Calculated properties

According to B2GP-PLYP-D3(BJ)//ωB97X-D3(BJ), the gas-phase dissociative electron attachment e⁻ + SiHEt3 → SiHEt2 + C2H5⁻ (remark: not checked against measurements) has a thermochemical threshold at 0 K of 3.97 eV.

At the r²SCAN-D4//ωB97X-D3(BJ) level, the gas-phase dissociative ionization e⁻ + SnMe3(vinyl) → SnMe2(vinyl) + CH3⁺ + 2 e⁻ (remark: not checked against measurements) shows a thermochemical threshold at 0 K of 12.80 eV.

According to ωB97M-V//ωB97X-D3(BJ), the gas-phase reaction e + La(SiH₃)₃ → La(SiH₃)₂⁺ + SiH₃⁻ + e (ion-pair formation, rearranged cation) (remark: not checked against measurements) has a thermochemical threshold at 0 K of 6.07 eV.

According to CCSD(T)//ωB97X-D3(BJ), the gas-phase ion-pair formation e⁻ + TiOF2 → TiOF⁺ + F⁻ + e⁻ (remark: not checked against measurements; some of this molecule's thresholds have a large triples correction) has a thermochemical threshold at 0 K of 10.86 eV.

At the B2GP-PLYP-D3(BJ)//ωB97X-D3(BJ) level, the gas-phase dissociative electron attachment e⁻ + AlMe2(SMe) → AlMe(SMe)⁻ + CH3 (remark: not checked against measurements) shows a thermochemical threshold at 0 K of 2.08 eV.

At the ωB97M-V//ωB97X-D3(BJ) level, the gas-phase dissociative electron attachment e⁻ + TiH(NHMe)3 → Ti(NHMe)3 + H⁻ (remark: not checked against measurements) shows a thermochemical threshold at 0 K of 1.91 eV.

According to r²SCAN-D4//ωB97X-D3(BJ), the gas-phase ion-pair formation e⁻ + CFClBr → CFCl⁺ + Br⁻ + e⁻ (remark: not checked against measurements) has a thermochemical threshold at 0 K of 8.68 eV.

According to r²SCAN-D4//ωB97X-D3(BJ), the gas-phase electron-impact dissociative ionization SnH₃(NiPr₂) + e⁻ → H⁺ + SnH₂(NiPr₂) + 2e⁻ (remark: not checked against measurements) has a thermochemical threshold at 0 K of 16.39 eV.

At the PBE0-D3(BJ)//ωB97X-D3(BJ) level, the gas-phase dissociative electron attachment e⁻ + SiH3I → SiH2I + H⁻ (remark: not checked against measurements) shows a thermochemical threshold at 0 K of 3.02 eV.

According to r²SCAN-D4//ωB97X-D3(BJ), the gas-phase ion-pair formation e⁻ + HfMeF → HfMe⁺ + F⁻ + e⁻ (remark: not checked against measurements; the spin-orbit correction may lower a closed shell slightly too much) has a thermochemical threshold at 0 K of 9.96 eV.

At the ωB97M-V//ωB97X-D3(BJ) level, the gas-phase dissociative electron attachment e⁻ + CHCl → CH + Cl⁻ (remark: not checked against measurements; a ground state's spin is unsure) shows a thermochemical threshold at 0 K of 0.51 eV.

According to ωB97M-V//ωB97X-D3(BJ), the formation of the CO⁺/IrH(CO)₂⁻ ion pair in electron collisions with free IrH(CO)₃ molecules (remark: not checked against measurements; unsure, as CCSD(T) disagrees) has a thermochemical threshold at 0 K of 14.57 eV.

At the r²SCAN-D4//ωB97X-D3(BJ) level, the dipolar dissociation (DD) channel e⁻ + MoF₂(OH) → [OH]⁻ + [MoF₂]⁺ + e⁻ (gas phase) (remark: not checked against measurements) shows a thermochemical threshold at 0 K of 11.67 eV.

At the CCSD(T)//ωB97X-D3(BJ) level, the gas-phase ion-pair formation e⁻ + Sb(CF3) → Sb⁺ + CF3⁻ + e⁻ (remark: not checked against measurements; an atom's spin-orbit lowering may be too small) shows a thermochemical threshold at 0 K of 8.91 eV.

At the r²SCAN-D4//ωB97X-D3(BJ) level, the gas-phase dissociative electron attachment e⁻ + GaMe2(CH2Ph) → GaMe2⁻ + CH2Ph (remark: not checked against measurements) shows a thermochemical threshold at 0 K of 1.60 eV.

At the CCSD(T)//ωB97X-D3(BJ) level, electron-impact dissociative attachment of CHFI gas forming CHI and F⁻ (remark: not checked against measurements; a ground state's spin is unsure; spin-contaminated) shows a thermochemical threshold at 0 K of 1.41 eV.

At the B2GP-PLYP-D3(BJ)//ωB97X-D3(BJ) level, the electron-induced heterolytic cleavage BCl(NH₂) → B(NH₂)⁺ + Cl⁻ in the gas phase (remark: not checked against measurements) shows a thermochemical threshold at 0 K of 9.10 eV.

At the ωB97M-V//ωB97X-D3(BJ) level, the gas-phase ion-pair formation e⁻ + GeF4(SMe2) → GeF4⁻ + Me2S⁺ + e⁻ (remark: not checked against measurements) shows a thermochemical threshold at 0 K of 7.54 eV.

According to ωB97M-V//ωB97X-D3(BJ), the gas-phase dissociative ionization e⁻ + HfCpMe → HfMe⁺ + Cp + 2 e⁻ (remark: not checked against measurements; spin-contaminated) has a thermochemical threshold at 0 K of 10.74 eV.

At the PBE0-D3(BJ)//ωB97X-D3(BJ) level, the gas-phase dissociative electron attachment e⁻ + SeH(OtBu) → Se(OtBu)⁻ + H (remark: not checked against measurements) shows a thermochemical threshold at 0 K of 1.13 eV.

According to B2GP-PLYP-D3(BJ)//ωB97X-D3(BJ), the Ag(CO)⁺ + Cl + 2e⁻ channel in electron ionization of gaseous AgCl(CO) (remark: not checked against measurements) has a thermochemical threshold at 0 K of 10.70 eV.

At the r²SCAN-D4//ωB97X-D3(BJ) level, the gas-phase electron-impact dissociative ionization CoO(OH) + e⁻ → O⁺ + Co(OH) + 2e⁻ (remark: not checked against measurements) shows a thermochemical threshold at 0 K of 18.64 eV.

At the B2GP-PLYP-D3(BJ)//ωB97X-D3(BJ) level, the gas-phase dissociative ionization e⁻ + ZrEtCl → ZrEt + Cl⁺ + 2 e⁻ (remark: not checked against measurements; a ground state's spin is unsure) shows a thermochemical threshold at 0 K of 18.22 eV.

According to ωB97M-V//ωB97X-D3(BJ), the gas-phase dissociative ionization e⁻ + TaCl4(NEtMe) → TaCl3(NEtMe)⁺ + Cl + 2 e⁻ (remark: not checked against measurements) has a thermochemical threshold at 0 K of 10.15 eV.